First-principles data

According to DFT (PBEsol), O1 Pa1 S1 (F-43m) has a density of states within about 0.4 eV of the Fermi level of 1.496 states/eV per atom.